Relaxed structures from a DFT study of these cases:
- Al on Ga's site with added H near the interface of amorphous Al2O3 on amorphous InGaZnO4
- Al on Ga's site near the interface of amorphous Al2O3 on amorphous InGaZnO4

They can include metastable forms and reference structures, such as a clean host or a free molecule. Learned potentials proposed many of the starting structures, and made any amorphous part.

A periodic cell (Al53Ga19HIn20O158Zn20, charge +1), relaxed in r2SCAN:
271
Lattice="11 0 0 0 11 0 0 0 25.6374" pbc="T T T"
Ga 8.326 3.717 0.306
O 7.545 9.432 0.25
O 0.294 9.891 0.255
In 2.592 3.891 0.495
Zn 6.837 0.173 0.658
Zn 3.588 0.391 0.659
O 5.705 7.131 0.671
In 9.407 9.055 1.029
Ga 5.702 5.237 1.082
O 9.002 5.282 1.099
In 10.966 6.101 1.149
In 3.581 7.446 1.084
O 1.39 7.665 1.127
O 5.827 3.156 1.188
O 3.847 5.316 1.343
O 3.316 9.709 1.599
O 9.091 2.652 1.663
Zn 10.988 2.868 1.655
O 0.456 0.958 1.763
O 3.404 2.09 1.77
Zn 1.447 9.557 1.86
O 0.997 4.415 2.157
O 5.627 0.269 2.294
H 7.695 1.917 2.388
Al 5.364 2.029 2.423
O 8.799 10.58 2.438
O 9.635 7.51 2.525
O 6.413 5.522 2.864
Zn 8.44 5.804 2.937
Ga 10.378 0.272 3.08
O 4.303 7.64 3.103
O 7.207 1.961 3.25
Ga 2.812 1.953 3.529
O 0.38 9.689 3.498
In 4.241 9.826 3.49
Zn 8.939 2.91 3.631
O 1.063 6.674 3.689
O 4.637 2.595 3.943
Zn 5.034 4.64 3.977
Ga 1.364 4.835 3.958
Ga 10.727 7.924 3.962
In 7.368 10.866 4.065
O 2.871 0.29 4.207
O 1.561 2.956 4.348
O 9.364 4.596 4.283
Zn 2.891 7.052 4.292
In 6.034 7.292 4.301
O 6.016 9.369 4.449
O 10.054 1.442 4.466
O 3.228 5.107 4.561
O 7.918 6.891 5.03
O 2.951 8.775 5.132
Zn 1.563 10.095 5.064
O 6.248 4.14 5.481
O 8.727 10.073 5.491
Ga 5.583 2.427 5.616
Zn 0.118 2.99 5.727
O 6.631 0.969 5.788
O 10.651 8.122 5.755
O 0.863 4.929 5.886
In 8.279 4.994 6.002
O 5.034 6.785 6.127
In 9.745 0.561 6.486
In 2.766 4.107 6.454
O 4.041 2.328 6.624
In 8.669 8.243 6.607
O 0.821 10.762 6.733
Zn 0.289 6.551 6.755
In 3.89 8.297 6.942
O 9.643 2.662 6.972
Zn 2.647 0.929 7.133
O 1.448 2.575 7.22
O 4.166 10.417 7.272
Zn 5.654 5.457 7.449
O 9.414 6.302 7.4
O 1.734 7.695 7.615
In 6.362 10.842 7.574
O 7.394 4.479 7.826
O 7.005 8.817 7.763
Ga 0.802 9.307 7.918
O 4.018 4.518 8.047
O 8.406 0.433 8.13
In 8.063 2.584 8.514
O 6.051 1.884 8.568
Ga 4.38 2.72 8.596
O 10.095 9.053 8.606
In 0.24 3.067 8.876
O 4.188 8.345 9.038
O 3.305 1.168 9.11
Zn 8.538 5.541 9.054
Ga 3.887 10.243 9.189
O 5.917 6.149 9.315
O 1.958 9.779 9.337
O 10.944 1.094 9.488
O 9.427 3.824 9.642
Zn 2.259 7.613 9.588
In 6.306 8.192 9.667
O 5.71 10.411 9.759
O 1.722 3.914 10.023
In 9.334 10.951 10
Zn 1.632 0.508 10.14
Ga 9.989 7.918 10.139
O 8.315 7.1 10.225
O 4.546 3.423 10.399
Ga 4.703 5.296 10.39
O 0.488 6.931 10.366
Zn 6.106 1.247 10.527
O 8.046 1.544 10.557
O 3.207 6.424 10.772
Ga 2.887 3.014 11.229
O 9.768 9.391 11.293
In 1.211 5.345 11.613
O 2.173 1.405 11.701
In 9.168 2.852 11.757
O 3.383 9.375 11.821
O 5.899 8.509 11.945
O 5.442 5.946 12.047
Zn 7.534 6.306 11.981
Ga 4.23 7.53 11.98
O 5.218 1.231 12.213
O 10.955 3.683 12.245
O 8.117 4.557 12.389
Zn 4.983 10.343 12.415
O 2.849 4.256 12.548
O 10.11 1.06 12.732
Ga 0.928 1.263 13.04
Ga 9.804 8.963 13.101
O 8.307 7.777 13.203
Ga 2.288 9.124 13.319
O 0.547 8.282 13.404
Zn 4.357 4.915 13.46
O 3.261 7.366 13.507
O 0.587 5.621 13.64
Ga 5.932 2.044 13.667
O 7.791 2.191 13.721
Ga 6.697 8.455 13.767
O 1.528 10.755 13.905
O 5.879 3.844 14.013
Al 0.064 3.999 14.046
Al 7.749 4.078 14.05
O 6.246 10.207 14.058
O 0.993 2.518 14.328
Al 0.653 6.994 14.646
O 9.499 9.952 14.597
In 9.309 1.083 14.778
O 9.438 3.798 14.829
O 7.478 5.599 15.03
O 3.131 9.252 15.097
O 5.749 7.627 15.219
O 4.14 5.716 15.349
Al 3.656 7.527 15.326
O 5.323 1.465 15.359
O 10.214 7.251 15.61
Al 1.959 10.452 15.645
O 1.984 6.791 15.74
Al 6.184 10.945 15.666
O 3.082 3.417 15.825
Al 5.843 5.711 15.83
Al 1.419 2.53 16.075
O 0.672 4.274 16.081
Al 2.458 5.064 16.082
Al 8.651 6.506 16.054
Al 9.843 8.99 16.066
O 7.828 0.324 16.211
O 2.265 1.01 16.305
Al 4.609 2.776 16.403
O 8.198 8.265 16.36
O 0.485 9.675 16.371
O 10.544 1.876 16.463
Al 9.835 3.581 16.659
O 5.761 4.116 16.77
O 5.541 9.767 16.798
Al 6.527 8.238 16.935
O 8.087 2.81 17.235
O 8.939 5.15 17.189
O 3.972 7.676 17.293
O 6.667 6.408 17.364
Al 7.295 4.322 17.62
O 2.744 10.177 17.705
Al 7.91 1.155 17.771
O 4.316 1.948 17.923
O 2.532 5.22 17.855
Al 4.203 9.321 17.852
Al 2.653 1.067 18.14
O 1.55 2.585 18.061
Al 1 9.591 18.083
Al 2.748 6.883 18.334
O 10.33 3.517 18.495
Al 10.897 1.793 18.642
Al 1.165 4.311 18.636
O 1.39 7.958 18.573
O 10.199 9.099 18.557
O 6.499 0.54 18.652
O 6.752 8.511 18.72
O 0.877 0.208 18.84
O 9.332 0.816 18.757
O 0.132 5.754 18.895
Al 7.217 6.795 19.146
Al 9.47 5.052 19.208
O 7.479 4.747 19.329
O 8.955 6.84 19.333
Al 10.708 7.445 19.276
Al 5.136 1.528 19.468
O 4.564 9.355 19.642
Al 9.493 10.304 19.656
Al 6.395 9.981 19.792
O 3.356 0.906 19.886
O 3.477 6.74 19.945
O 1.891 4.242 20.345
O 5.972 6.398 20.362
O 0.454 1.914 20.455
O 6.01 2.81 20.458
O 8.006 10.171 20.514
Al 0.979 0.2 20.726
Al 4.857 7.769 20.744
Al 6.179 4.63 20.786
O 5.585 0.365 20.889
O 9.786 4.706 20.938
O 2.084 9.764 20.863
Al 3.768 10.491 20.936
O 0.117 7.481 21.01
Al 2.966 5.473 21.054
O 10.452 10.367 21.096
Al 1.314 2.996 21.473
O 6.204 8.788 21.482
O 4.395 4.576 21.641
Al 6.617 1.668 21.817
Al 0.068 5.779 21.804
Al 1.681 8.166 21.772
O 3.621 8.21 22.02
Al 7.613 9.608 22.137
O 1.833 6.266 22.157
O 8.289 2.329 22.265
O 7.216 4.838 22.307
Al 8.905 4.176 22.39
O 2.708 2.45 22.504
O 1.01 0.465 22.553
O 0.434 3.948 22.641
O 3.877 10.92 22.754
Al 4.158 3.366 22.914
Al 10.627 10.228 22.879
O 7.017 0.096 23.021
O 9.073 9.063 23.005
O 5.636 2.41 23.133
O 9.803 5.916 23.096
Al 2.488 0.848 23.312
O 0.785 8.848 23.284
O 5.047 6.407 23.646
Al 4.151 7.869 23.641
Al 6.602 5.723 23.718
Al 5.367 10.789 23.709
Al 9.289 7.44 23.759
Al 8.707 1.685 23.882
O 10.022 0.517 24.218
O 9.345 3.505 24.237
O 7.598 7.13 24.211
Al 0.128 3.912 24.336
O 5.361 9.094 24.261
O 4.062 3.444 24.692
O 2.839 8.008 24.778
O 2.179 0.531 24.985
Al 5.736 2.635 25.019
Al 1.058 8.363 25.011
O 6.712 4.563 25.109
O 5.203 0.779 25.194
O 7.519 1.927 25.209
O 1.024 5.131 25.208
O 10.275 7.644 25.228
Al 6.547 8.168 25.204
O 0.651 2.569 25.381
Al 0.469 0.718 25.515

A periodic cell (Al53Ga19HIn20O158Zn20, charge +1), relaxed in r2SCAN:
271
Lattice="11 0 0 0 11 0 0 0 25.6374" pbc="T T T"
Ga 8.31 3.809 0.038
O 0.274 9.86 0.205
In 2.639 3.931 0.493
O 7.538 9.259 0.457
Zn 3.604 0.489 0.712
O 5.644 7.137 0.664
O 9.011 5.223 1.044
In 9.481 8.979 1.047
Ga 5.673 5.242 1.088
In 10.964 6.067 1.11
In 3.559 7.487 1.118
O 1.368 7.657 1.115
O 5.787 3.172 1.226
H 8.784 1.777 1.304
O 3.826 5.356 1.429
O 9.065 2.674 1.539
O 2.921 2.174 1.649
Zn 0.117 2.816 1.608
O 3.297 9.706 1.616
O 0.26 0.898 1.675
Zn 1.438 9.583 1.81
Zn 6.804 10.258 1.872
O 5.312 0.375 2.224
O 0.833 4.441 2.233
Al 5.753 2.039 2.538
O 9.677 7.433 2.544
O 8.788 10.468 2.557
Zn 8.441 5.729 2.843
O 6.417 5.561 2.873
Ga 10.388 0.235 3.122
O 4.353 7.704 3.153
Ga 2.856 1.991 3.455
O 0.398 9.663 3.496
In 4.245 9.879 3.517
O 7.176 1.827 3.555
Zn 8.776 2.839 3.55
O 4.646 2.619 3.838
O 1.159 6.689 3.753
O 6.359 9.485 3.86
Zn 4.995 4.676 3.967
Ga 1.317 4.824 3.993
Ga 10.777 7.873 3.973
O 2.87 0.332 4.207
O 9.24 4.526 4.214
In 6.143 7.376 4.227
O 9.963 1.435 4.422
O 1.611 2.936 4.385
Zn 2.975 7.062 4.37
In 7.717 0.011 4.533
O 3.202 5.108 4.595
Zn 1.595 10.082 5.033
O 7.955 6.975 5.106
O 3.06 8.826 5.187
Ga 5.601 2.374 5.533
O 6.183 4.133 5.492
Zn 0.05 2.712 5.646
O 10.716 8.069 5.769
O 0.749 4.798 5.874
In 8.242 5.022 5.947
O 8.926 10.156 5.936
O 6.561 0.911 6.033
O 5.123 6.82 6.061
In 2.692 3.961 6.365
O 4.047 2.252 6.563
Zn 0.309 6.45 6.717
In 8.751 8.206 6.745
O 0.988 10.642 6.792
In 3.981 8.243 7.003
Zn 2.729 0.813 7.093
O 9.683 2.482 7.123
O 1.422 2.438 7.187
In 9.971 0.365 7.269
Zn 5.615 5.362 7.355
O 9.437 6.234 7.398
O 4.22 10.338 7.392
O 1.85 7.524 7.596
O 7.409 4.445 7.779
O 6.982 8.789 7.812
In 6.361 10.834 7.832
Ga 0.917 9.111 7.856
O 3.951 4.469 7.963
Ga 4.311 2.693 8.528
O 10.178 8.93 8.473
O 8.32 0.37 8.58
O 5.994 1.907 8.636
In 8.01 2.58 8.559
In 0.208 3.071 8.789
Zn 8.506 5.544 9.024
O 3.269 1.137 9.091
O 4.215 8.273 9.118
O 10.837 0.994 9.322
O 5.907 6.067 9.261
Ga 3.855 10.162 9.308
O 1.95 9.682 9.353
O 9.429 3.858 9.645
Zn 2.254 7.522 9.597
In 6.319 8.114 9.683
Zn 1.566 0.487 9.982
O 1.639 3.918 10.002
O 5.628 10.43 9.957
Ga 9.984 7.975 10.101
O 8.312 7.111 10.209
O 4.479 3.389 10.367
Ga 4.693 5.257 10.361
O 0.46 6.949 10.386
In 9.275 0.251 10.568
Zn 5.938 1.444 10.582
O 7.87 1.822 10.714
O 3.182 6.352 10.792
Ga 2.812 3.007 11.183
O 9.744 9.384 11.316
O 2.058 1.393 11.573
In 1.193 5.359 11.626
In 9.136 3.108 11.726
O 3.426 9.345 11.774
O 5.416 5.901 12.019
Zn 7.492 6.406 11.997
Ga 4.234 7.491 11.971
O 5.94 8.431 11.979
O 5.138 1.241 12.289
O 10.97 3.683 12.291
Zn 5.077 10.319 12.287
O 10.059 1.036 12.475
O 8.107 4.699 12.477
O 2.799 4.193 12.561
Ga 0.871 1.253 12.943
Ga 9.82 8.945 13.133
O 8.319 7.795 13.26
Ga 2.31 9.129 13.268
Zn 4.332 4.863 13.442
O 0.561 8.291 13.405
O 3.252 7.37 13.491
O 0.557 5.642 13.645
Ga 5.946 2.034 13.693
O 7.812 2.219 13.754
Ga 6.706 8.473 13.818
O 1.517 10.764 13.817
O 5.875 3.839 14.017
O 6.282 10.233 14.05
Al 0.057 4.017 14.102
Al 7.725 4.113 14.097
O 0.811 2.402 14.33
O 9.534 10.008 14.599
Al 0.647 7.017 14.656
In 9.305 1.12 14.8
O 9.412 3.834 14.859
O 7.448 5.628 15.062
O 3.118 9.274 15.059
O 5.722 7.644 15.23
O 4.126 5.721 15.323
Al 3.645 7.547 15.311
O 5.34 1.476 15.384
O 10.214 7.294 15.63
Al 1.937 10.478 15.562
O 1.984 6.803 15.733
Al 6.194 10.954 15.67
O 3.064 3.408 15.767
Al 5.814 5.746 15.849
O 0.682 4.27 15.994
Al 1.392 2.519 16.057
Al 2.46 5.066 16.05
Al 8.649 6.536 16.05
Al 9.839 9.037 16.114
O 7.836 0.339 16.226
O 2.246 1.008 16.277
O 8.175 8.295 16.328
O 0.503 9.709 16.336
Al 4.595 2.795 16.389
O 10.507 1.894 16.491
Al 9.787 3.591 16.68
O 5.731 4.146 16.778
O 5.538 9.781 16.794
Al 6.52 8.258 16.947
O 8.057 2.844 17.247
O 8.928 5.179 17.191
O 3.967 7.699 17.278
O 6.648 6.434 17.381
Al 7.269 4.367 17.629
O 2.759 10.205 17.716
Al 7.897 1.183 17.781
O 2.526 5.226 17.822
O 4.286 1.968 17.901
Al 4.206 9.341 17.858
O 1.542 2.601 18.028
Al 1.022 9.624 18.045
Al 2.643 1.072 18.126
Al 2.74 6.895 18.309
O 10.328 3.538 18.484
O 1.38 7.977 18.512
O 10.176 9.127 18.464
O 6.479 0.563 18.641
Al 10.889 1.812 18.641
Al 1.18 4.319 18.642
O 6.769 8.545 18.721
O 0.871 0.231 18.818
O 9.319 0.844 18.764
O 0.141 5.763 18.88
Al 9.472 5.072 19.212
Al 7.226 6.828 19.155
Al 10.718 7.465 19.228
O 7.475 4.795 19.332
O 8.968 6.867 19.316
Al 5.109 1.55 19.443
O 4.58 9.388 19.643
Al 9.493 10.312 19.627
Al 6.399 10.014 19.799
O 3.369 0.917 19.88
O 3.475 6.771 19.921
O 1.931 4.248 20.318
O 0.478 1.938 20.444
O 5.968 2.877 20.379
O 5.969 6.446 20.361
O 8.017 10.187 20.511
Al 0.987 0.22 20.716
Al 4.852 7.804 20.748
Al 6.152 4.681 20.776
O 2.086 9.786 20.829
O 5.622 0.419 20.898
O 9.79 4.685 20.925
O 0.146 7.516 20.943
Al 2.971 5.503 21.042
Al 3.768 10.501 20.953
O 10.466 10.368 21.055
Al 1.35 3.015 21.468
O 6.197 8.836 21.482
O 4.392 4.61 21.641
Al 6.566 1.786 21.731
Al 1.683 8.188 21.74
Al 0.077 5.809 21.77
O 3.619 8.267 22.004
O 1.844 6.312 22.123
Al 7.616 9.619 22.132
O 8.25 2.308 22.219
O 7.196 4.85 22.285
Al 8.88 4.159 22.368
O 1.02 0.463 22.546
O 2.721 2.446 22.512
O 0.523 4.027 22.609
Al 10.628 10.22 22.842
O 3.902 10.918 22.754
Al 4.155 3.394 22.92
O 9.82 6.035 22.988
O 9.072 9.076 22.977
O 7.098 0.108 23.112
O 5.619 2.427 23.085
Al 2.502 0.837 23.332
O 0.783 8.844 23.254
O 5.06 6.497 23.581
Al 4.154 7.948 23.634
Al 6.583 5.761 23.684
Al 9.287 7.469 23.733
Al 8.423 1.354 23.753
Al 5.377 10.853 23.785
O 9.931 0.447 24.144
O 9.362 3.76 24.114
O 7.599 7.154 24.192
Al 0.132 3.909 24.284
O 5.39 9.139 24.278
O 4.1 3.54 24.683
O 2.842 8.028 24.776
O 2.139 0.506 24.99
Al 5.715 2.596 25.049
Al 1.064 8.352 24.978
O 5.09 0.889 25.149
O 7.532 2.126 25.075
O 6.653 4.668 25.114
O 1.065 5.069 25.223
O 10.284 7.609 25.205
Al 6.529 8.141 25.205
O 0.484 2.514 25.299
Al 0.404 0.693 25.428

A periodic cell (Al53Ga19HIn20O158Zn20, charge +1), relaxed in r2SCAN:
271
Lattice="11 0 0 0 11 0 0 0 25.6374" pbc="T T T"
Ga 8.296 3.751 0.11
O 0.27 9.868 0.209
O 7.566 9.464 0.26
In 2.627 4.004 0.482
Zn 6.715 0.103 0.734
Zn 3.562 0.552 0.716
O 5.718 7.173 0.659
Ga 5.715 5.289 1.112
O 8.935 5.282 1.105
In 10.945 6.119 1.143
In 3.594 7.529 1.095
O 1.393 7.68 1.115
In 9.418 9.068 1.084
O 5.822 3.171 1.235
O 3.864 5.4 1.352
O 2.925 2.227 1.638
O 3.335 9.768 1.575
O 0.334 0.855 1.715
Zn 0.312 2.753 1.673
O 9.268 2.937 1.708
Zn 1.464 9.621 1.812
H 9.36 3.917 1.864
O 5.5 0.407 2.209
O 0.897 4.479 2.209
O 9.687 7.485 2.544
Al 5.833 2.084 2.595
O 8.84 10.49 2.594
O 6.412 5.563 2.887
Zn 8.43 5.857 3.002
O 4.356 7.714 3.104
Ga 10.418 0.231 3.174
Ga 2.914 2.022 3.457
O 0.466 9.672 3.513
In 4.327 9.9 3.452
O 7.236 1.877 3.61
Zn 8.881 2.755 3.721
O 1.147 6.706 3.72
O 4.691 2.64 3.851
Zn 5.034 4.687 4.013
Ga 1.365 4.858 3.982
Ga 10.8 7.924 3.976
O 2.938 0.345 4.141
O 9.294 4.523 4.245
Zn 2.956 7.107 4.313
In 6.085 7.364 4.309
O 1.669 2.981 4.361
O 6.137 9.44 4.356
In 7.574 10.901 4.351
O 10.138 1.415 4.539
O 3.24 5.157 4.581
O 7.971 6.919 5.028
Zn 1.671 10.141 5.03
O 3.064 8.829 5.161
O 6.223 4.148 5.514
Ga 5.661 2.385 5.564
Zn 0.14 2.827 5.668
O 10.707 8.074 5.768
O 8.879 10.131 5.781
O 0.818 4.848 5.874
O 6.657 0.944 6.009
In 8.281 4.996 5.98
O 5.111 6.794 6.12
In 2.76 4.024 6.38
O 4.085 2.287 6.565
Zn 0.32 6.483 6.736
In 8.752 8.223 6.703
O 0.967 10.689 6.757
In 9.919 0.464 6.975
In 3.968 8.276 6.974
Zn 2.738 0.864 7.106
O 9.706 2.59 7.084
O 1.477 2.498 7.19
Zn 5.65 5.386 7.409
O 9.437 6.243 7.393
O 4.221 10.374 7.362
O 1.834 7.58 7.596
O 7.417 4.452 7.811
O 7.009 8.785 7.799
In 6.397 10.828 7.755
Ga 0.893 9.177 7.858
O 3.987 4.486 8.004
O 8.388 0.397 8.449
In 8.036 2.576 8.548
Ga 4.35 2.703 8.547
O 10.169 8.913 8.469
O 6.02 1.896 8.629
In 0.226 3.079 8.791
Zn 8.528 5.545 9.039
O 3.298 1.154 9.098
O 4.218 8.292 9.091
O 10.886 1.024 9.279
O 5.928 6.089 9.301
O 1.964 9.717 9.339
Ga 3.877 10.186 9.266
Zn 2.264 7.546 9.583
O 9.443 3.853 9.655
In 6.323 8.141 9.676
O 5.665 10.413 9.908
Zn 1.587 0.515 9.985
O 1.658 3.919 10.013
Ga 9.994 7.955 10.082
O 8.32 7.106 10.218
In 9.343 0.222 10.449
O 4.502 3.4 10.386
Ga 4.698 5.267 10.371
O 0.477 6.942 10.384
Zn 5.989 1.377 10.562
O 7.913 1.762 10.669
O 3.191 6.369 10.787
Ga 2.836 3.009 11.19
O 9.753 9.377 11.285
O 2.093 1.393 11.591
In 1.194 5.35 11.622
In 9.143 3.06 11.72
O 3.416 9.345 11.787
O 5.418 5.907 12.042
Zn 7.502 6.383 11.982
Ga 4.229 7.494 11.977
O 5.926 8.444 11.981
O 5.166 1.229 12.269
O 10.972 3.665 12.296
Zn 5.055 10.316 12.31
O 10.071 1.017 12.43
O 8.114 4.67 12.465
O 2.8 4.194 12.573
Ga 0.866 1.253 12.926
Ga 9.811 8.951 13.096
O 8.316 7.792 13.25
Ga 2.297 9.126 13.271
Zn 4.339 4.862 13.441
O 0.549 8.289 13.402
O 3.243 7.369 13.497
O 0.551 5.629 13.644
Ga 5.951 2.023 13.684
O 7.82 2.206 13.742
Ga 6.698 8.464 13.803
O 1.504 10.763 13.819
O 5.878 3.826 14.019
Al 0.048 4.005 14.098
Al 7.726 4.105 14.088
O 6.271 10.223 14.058
O 0.769 2.373 14.345
Al 0.642 7.008 14.645
O 9.525 10.01 14.571
In 9.317 1.121 14.792
O 9.405 3.823 14.868
O 7.445 5.62 15.06
O 3.098 9.266 15.074
O 5.72 7.639 15.234
O 4.119 5.715 15.328
Al 3.631 7.539 15.312
O 5.337 1.472 15.38
O 10.205 7.285 15.614
Al 1.914 10.474 15.561
O 1.971 6.793 15.736
Al 6.192 10.949 15.67
O 3.054 3.398 15.77
Al 5.809 5.743 15.845
O 0.674 4.26 15.999
Al 8.645 6.529 16.047
Al 1.381 2.512 16.064
Al 2.451 5.058 16.053
Al 9.827 9.03 16.064
O 7.835 0.337 16.225
O 2.233 0.999 16.285
O 8.175 8.292 16.333
O 0.477 9.707 16.345
Al 4.591 2.789 16.386
O 10.5 1.888 16.52
Al 9.78 3.59 16.686
O 5.724 4.143 16.779
O 5.532 9.78 16.8
Al 6.514 8.255 16.944
O 8.923 5.179 17.197
O 8.049 2.843 17.257
O 3.958 7.692 17.285
O 6.644 6.43 17.383
Al 7.261 4.367 17.628
O 2.744 10.199 17.733
Al 7.891 1.179 17.78
O 2.515 5.218 17.829
O 4.283 1.965 17.904
Al 4.193 9.336 17.854
O 1.536 2.597 18.039
Al 2.636 1.067 18.128
Al 1.004 9.615 18.055
Al 2.731 6.887 18.315
O 10.321 3.539 18.495
O 1.376 7.971 18.53
O 10.183 9.118 18.511
Al 10.876 1.806 18.63
Al 1.165 4.316 18.648
O 6.473 0.561 18.652
O 6.756 8.54 18.723
O 0.859 0.226 18.827
O 9.306 0.839 18.773
O 0.131 5.763 18.89
Al 9.464 5.072 19.219
Al 7.218 6.825 19.155
Al 10.71 7.463 19.249
O 7.463 4.789 19.336
O 8.957 6.864 19.331
Al 5.104 1.548 19.449
O 4.569 9.384 19.647
Al 9.483 10.31 19.636
Al 6.389 10.011 19.799
O 3.365 0.915 19.882
O 3.466 6.758 19.931
O 1.902 4.248 20.337
O 0.455 1.932 20.447
O 5.967 2.869 20.404
O 5.964 6.443 20.369
O 8.004 10.18 20.512
Al 0.961 0.215 20.719
Al 4.843 7.8 20.745
Al 6.156 4.679 20.78
O 2.067 9.781 20.843
O 5.615 0.413 20.915
O 9.776 4.697 20.939
Al 3.743 10.494 20.942
O 0.133 7.499 20.971
Al 2.96 5.492 21.052
O 10.444 10.364 21.072
Al 1.311 3.013 21.476
O 6.185 8.834 21.494
O 4.386 4.595 21.645
Al 6.577 1.775 21.742
Al 0.064 5.801 21.794
Al 1.672 8.178 21.757
O 3.611 8.259 22.006
O 1.834 6.292 22.146
Al 7.621 9.603 22.129
O 8.245 2.321 22.253
O 7.191 4.85 22.297
Al 8.886 4.182 22.401
O 0.996 0.46 22.547
O 2.7 2.451 22.506
O 0.461 3.991 22.635
O 3.873 10.937 22.746
Al 4.147 3.374 22.913
Al 10.617 10.205 22.854
O 9.802 5.992 23.038
O 9.069 9.05 22.976
O 7.108 0.11 23.104
O 5.618 2.397 23.117
Al 2.469 0.849 23.322
O 0.773 8.833 23.269
O 5.038 6.465 23.599
Al 4.151 7.93 23.633
Al 6.575 5.756 23.699
Al 5.367 10.846 23.701
Al 8.459 1.369 23.771
Al 9.284 7.456 23.765
O 9.936 0.437 24.15
O 9.316 3.686 24.17
O 7.591 7.143 24.208
O 5.383 9.145 24.248
Al 0.099 3.886 24.322
O 4.073 3.482 24.684
O 2.842 8.042 24.769
O 2.149 0.516 24.984
Al 1.054 8.364 25.003
Al 5.714 2.659 25.056
O 6.644 4.587 25.09
O 5.196 0.823 25.18
O 7.539 1.984 25.201
O 1.008 5.087 25.226
O 10.255 7.634 25.245
Al 6.562 8.203 25.196
O 0.495 2.497 25.317
Al 0.404 0.684 25.452
